At the LAK on r2SCAN geometries level, a Ga atom (bonded to 5 O; 2.45 Å from the defect) at interstitial H (charge +1; as a hydroxyl; nearest metals Zn at 2.4 Å, Ga at 2.4 Å, Ga at 2.6 Å, Zn at 2.6 Å and Ga at 2.8 Å) in amorphous oxide of Ga and Zn in the atomic ratio 2:1 (remark: such values missed their lab check; a learned potential made the glass; includes a lasting rearrangement of the glass) shows a ⁷¹Ga quadrupolar coupling constant C_Q of 5.7 MHz.